When H2 adsorbed on a full inhibitor layer of benzotriazole (bound by benzotriazole + NH2* → C6H4N3* + NH3; 3.4 per nm²) on amorphous Si3N4, surface groups: 4.3 NH2/nm² + 4.3 NH/nm² (lateral cell area: 1.16 nm²) is calculated with transition-state theory on r2SCAN+rVV10 (remark: this method missed its lab check on layers' densities and losses; one patch of a glass that a learned potential made; the slab has a lower form), the Arrhenius E_a for molecular desorption at 250 °C is 0.04 eV, the log10 A (s⁻¹), molecular desorption, 250 °C is 12.9, the decadic logarithm of the molecular desorption rate constant in s⁻¹ at 150 °C is 12.4, the decadic logarithm of the molecular desorption rate constant in s⁻¹ at 250 °C is 12.5, the decadic logarithm of the molecular desorption rate constant in s⁻¹ at 350 °C is 12.6 and the decadic logarithm of the molecular desorption rate constant in s⁻¹ at 450 °C is 12.6.

We ran B2GP-PLYP-D3(BJ)//ωB97X-D3(BJ) on the gas-phase ion-pair formation e⁻ + Zr(SiH3)(OMe)3 → Zr(OMe)3⁺ + SiH3⁻ + e⁻ (remark: not checked against measurements) and found that its thermodynamic threshold energy at 0 K is 7.28 eV.

We ran r2SCAN + T-matrix and Boltzmann transport on the As_{Ga} defect in rhombohedral ZnInGaO4 (space group R3m) (ordered host, 1×10²⁰ defects per cm³ in charge state +2, excluding free-carrier scattering) (remark: this method missed its lab check on dopants that give free carriers; the defect's scattering is probably a little low; the real, disordered material conducts heat much less well) and found that its mean phonon-defect scattering rate τ⁻¹ at 0.5 THz from the force-constant perturbation V_K alone is 0.0087 ns⁻¹, its mean phonon-defect scattering rate τ⁻¹ at 1 THz from the force-constant perturbation V_K alone is 0.12 ns⁻¹, its mean phonon-defect scattering rate τ⁻¹ at 1.5 THz from the force-constant perturbation V_K alone is 0.53 ns⁻¹, its mean phonon-defect scattering rate τ⁻¹ at 2 THz from the force-constant perturbation V_K alone is 1.8 ns⁻¹, its mean phonon-defect scattering rate τ⁻¹ at 3 THz from the force-constant perturbation V_K alone is 27 ns⁻¹ and its mean phonon-defect scattering rate τ⁻¹ at 4 THz from the force-constant perturbation V_K alone is 34 ns⁻¹.

When an O atom (bonded to 3 In; 3.23 Å from the defect) at an O vacancy holding one H (charge +1; as H on metal; the missing O was bonded to 2 In, 1 Ga and 1 Zn; nearest metals Zn at 1.9 Å, In at 2.2 Å, Ga at 2.4 Å, In at 2.6 Å and Zn at 3.1 Å) in amorphous In-Ga-Zn oxide (In:Ga:Zn = 2:1:2) is calculated with r²SCAN (remark: not checked against measurements; a learned potential made the glass; without the cell's charged background, about 0.2 eV higher per unit of positive charge; with the core hole its sign may differ), the initial-state O 1s core-level binding energy shift relative to the O average in the defect-free film is -0.20 eV and the initial-state O 1s core-level binding energy shift relative to the same atom in the defect-free structure is 0.18 eV.

When the Si–N bond-breaking step in wet etching of silicon nitride by aqueous H3PO4 (Si(OH)-NH at one corner of a Si4(NH)6 cage cluster, H at the others) (associative pathway, 3 additional explicit waters, etchant concentration 1 mol/L) is calculated with LC-ωPBE-D3(BJ)/SMD//B3LYP-D4 (remark: this method missed its lab check), the Gibbs free energy of association of the separated reactants into the reactant complex at 25 °C is -23.6 kJ mol⁻¹, the free energy of the Si–O bond-forming transition state TS1 relative to the isolated reactants at 25 °C is -8.5 kJ mol⁻¹, the free energy of the adduct intermediate relative to the isolated reactants at 25 °C is -37.6 kJ mol⁻¹, the G_rel(TS2) at 25 °C (Si–N bond rupture, isolated reactants = 0) is -19.8 kJ mol⁻¹ and the relative Gibbs energy of the post-reaction complex (25 °C, separated reactants as zero) is -130.8 kJ mol⁻¹.

When a surface Ta atom (bonded to 5 N, and to Xe of the adsorbate; 0.7 Å below the adsorbate-free surface's top heavy atom) beside reacted XeF2 (split into Xe (on Ta) and 2 × F (on Ta)) on distorted form of the adsorbate-free c-TaN(100) surface (areal coverage of 0.65 per square nanometer) is calculated with PBEsol ΔSCF on r2SCAN+rVV10 geometries (remark: its lab check passed, but had no case like this; the thin slab distorts; the surface is metastable, as it has a lower form; the slab is probably too thin, so it may be 0.4 eV off; its calibration, in a metal, may not carry over; other products may be lower), the Ta 4f7/2 core-level binding energy (CLBE, Fermi-level reference, aligned to one measured peak) is 23.82 eV.

We ran HISS on hydrogen interstitial defect in a-In-Zn-O, In/Zn = 2/1 (E_F at CBM, ½H2 as reference state, 168-atom structure no. 8) (remark: a learned potential made the glass; the activation energy is too high, to judge by measurements; the highest saddle's energy is only estimated; corrected for the glass's own relaxation) and found that its combined formation (lowest) and long-range migration energy, E_f + E_b, in the +1 charge state is 0.12 eV.

When a surface Ru atom (bonded to 2 H and 9 Ru, and to N of the adsorbate; 0.2 Å above the adsorbate-free surface's top heavy atom) beside reacted Sn(NMe2)4 (split into C6H18N3Sn (on Ru) and C2H7N (with H from the slab, with no bond to the surface)) on Ru(0001) with 1 ML of H in fcc sites (areal coverage of 0.99 per square nanometer) is calculated with r2SCAN+rVV10 (remark: other products may be lower), the Ru-H bond length (min) is 1.82 Å, the max. Ru-H bond distance is 1.83 Å, the smallest bonded Ru–Ru distance is 2.63 Å, the largest bonded Ru–Ru distance is 2.80 Å and the d(Ru–N_ads) is 2.33 Å.

We ran DFT-LDA on wurtzite AlN with Ca on 8.33% of the cation sites and Ti on 8.33% of the cation sites ((0001) film at +1% biaxial strain, one quasi-random Al40Ca4Ti4N48 cell) (remark: not checked against measurements) and found that its open-circuit LA velocity along c, v_L^D is 9.45 km/s.

When the reaction Ni(CO)4(g) + 2/3 Si3H8(g) → NiSi2(s) + 4 CO(g) + 8/3 H2(g) is calculated with ωB97M(2) with measured sublimation enthalpies and rev-vdW-DF2's formation energy of the solid (remark: the same calculation in ωB97M-V missed its lab check), the ΔH_298K for the reaction is 2.36 eV.

We ran r2SCAN+rVV10 on a substrate-free brookite-type TiO2 film ((001) orientation, 3 cation layers) (Miller indices referred to a 9.2 × 5.4 × 5.1 Å cell, clean surface) (remark: this method missed its lab check; it may have no barrier to the lower form; only metastable) and found that its interlayer relaxation between cation layers 1 and 2 relative to the bulk (numbered from the surface, averaged over both faces) is -0.7 %.

We ran r2SCAN+rVV10 on Si(111) bearing one H per top Si atom, following adsorption of 5.2 H per nm² (lateral cell area of 1.15 nm²) (remark: a rebuilt layer, which a real surface needn't reach; this method missed its lab check on level shifts) and found that its ΔE_vac vs. the unmodified surface (referenced to the potential deep in the slab) is 0.08 eV.

We ran HISS on the B_{i} defect in monoclinic HfO2 (net spin moment: 0 μB for charge -1, 1 μB for charge -2) (remark: one charge is never the lowest (negative U); this method missed its lab check) and found that its double acceptor level (−/2−) above E_v is 5.82 eV and its double acceptor level (−/2−) below E_c is 0.75 eV.

When the reaction MoO(Cp)* → Mo(Cp)* + O* on Mo(110) is calculated with r2SCAN+rVV10//rev-vdW-DF2 (remark: this method puts whole depositions too far uphill), the energy change of the surface reaction, each species adsorbed on its own is -0.08 eV.

When CH3CH2CH3(ads) → CH3CH2CH2(ads) + H(ads) on C54-TiSi2(131) (Si/Ti termination, a < b < c) is calculated with harmonic transition-state theory on optB88-vdW//rev-vdW-DF2 (remark: the same calculation in rev-vdW-DF2 missed its lab check on barriers; the barrier may be too low, as DFT didn't follow the whole path), the log10(k_f/s⁻¹) at 200 °C is 3.8, the log10(k_f/s⁻¹) at 300 °C is 5.2, the log10(k_f/s⁻¹) at 400 °C is 6.1, the log10 k_b (s⁻¹ per site, unit coverages) at 300 °C is 7.9 and the base-10 logarithm of the reactive sticking coefficient at 300 °C is -4.6.

When one He atom in amorphous Al3O3N (at one cell's lowest site, centred 2.24 Å from the nearest atom of the undisturbed glass, closest contact He to O 2.32 Å, at rest) is calculated with r2SCAN+rVV10 (remark: a learned potential made the glass), the net charge on the He atom by Bader partitioning is -0.04 e, the maximum host-atom displacement is 0.10 Å and the host strain energy is 0.03 eV.